Computed values

HSEsol run on Sr2PdIn2 (C2/m, monoclinic), (001) surface plane, 11.0-Å-thick slab finished: workfunction = 3.13 eV
AM05 run on Ru5GeSi4 (P4/mmm, tetragonal), (110) surface plane, 6.2-Å-thick slab finished: workfunction = 4.74 eV
hybrid DFT (HSE06) run on CaRh2Al2 (P4/mbm, tetragonal), (100) surface plane, 11.1-Å-thick slab finished: workfunction = 4.37 eV
DFT (r2SCAN) run on LaZn2GaGe (Imm2, orthorhombic), (010) surface plane, 8.6-Å-thick slab finished: workfunction = 3.93 eV
DFT (PBEsol) run on CeHg (Pm-3m, cubic), (110) surface plane, 8.0-Å-thick slab finished: workfunction = 3.32 eV
rMS-RPBEl run on VMo2, film with its surfaces parallel to the (010) planes, film thickness ~11 Å, {110}-oriented with respect to the parent cubic axes, Cr in place of the outermost V finished: workfunction = 4.35 eV
DFT (PBEsol) run on MnGaB (Cmmm, orthorhombic), (110) surface plane, 11.1-Å-thick slab finished: workfunction = 4.63 eV
r2SCAN+D3(BJ) run on Ba2N (dibarium nitride) (R-3m, rhombohedral), (10-11) surface plane, 16.8-Å-thick slab finished: workfunction = 2.02 eV
optB88-vdW run on VHf2NbC4 (C2/m, monoclinic), (010) surface plane, 7.9-Å-thick slab finished: workfunction = 3.91 eV
hybrid DFT (HSE06) run on Pt2AgGa2 (P4/mbm, tetragonal), (100) surface plane, 11.1-Å-thick slab finished: workfunction = 4.99 eV
hybrid DFT (HSE06) run on Zr4VCN4 (I4mm, tetragonal), (110) surface plane, 6.8-Å-thick slab finished: workfunction = 2.44 eV
vdW-DF3-opt2 run on Pt5Cu6Zn (Immm, orthorhombic), (001) surface plane, 5.7-Å-thick slab finished: workfunction = 5.51 eV
hybrid DFT (HSE06) run on TaW2Mo4 (I4mm, tetragonal), (110) surface plane, 6.7-Å-thick slab finished: workfunction = 4.80 eV
hybrid DFT (HSE06) run on V4Ru4Ni5 (I4/m, tetragonal), (100) surface plane, 13.8-Å-thick slab finished: workfunction = 4.21 eV
vdW-DF-cx run on La5Ag4 (C2/m, monoclinic), (010) surface plane, 6.0-Å-thick slab finished: workfunction = 2.38 eV
vdW-DF3-opt1 run on Rh5NiIn6 (P2/m, monoclinic), (001) surface plane, 6.8-Å-thick slab (remark: doubtful: the k-mesh, or the interpolation on it, may be too coarse) finished: workfunction = 4.87 eV
r2SCAN+rVV10 run on CoPd2Ni5 (Immm, orthorhombic), (001) surface plane, 22.5-Å-thick slab finished: workfunction = 4.59 eV
hybrid DFT (HSE06) run on MgScCu2Ga2 (P-3m1, trigonal), (11-20) surface plane, 6.4-Å-thick slab finished: workfunction = 4.36 eV
vdW-DF-cx run on Hf3NbCN2 (Imm2), (010) surface, 4.5 Å film finished: workfunction = 2.83 eV
SCAN+rVV10 run on Pd6Sb2P (P-62m, hexagonal), (10-10) surface plane, 12.0-Å-thick slab finished: workfunction = 4.75 eV
rev-vdW-DF2 run on Mg4Au2In (R-3m), (10-11) surface, 7.9 Å film finished: workfunction = 3.63 eV
BEEF-vdW run on In3Te (Pnma), (001) surface, 12.9 Å film finished: workfunction = 4.06 eV
r2SCAN+SOC run on ZrB12 (Fm-3m), (001) surface, 11.0 Å film finished: workfunction = 5.31 eV
DFT (LDA) run on RuCuO4, film with its surfaces parallel to the (010) planes, ~9 Å slab cut parallel to {100} of the tetragonal parent structure, with N occupying the outermost O sites finished: workfunction = 6.37 eV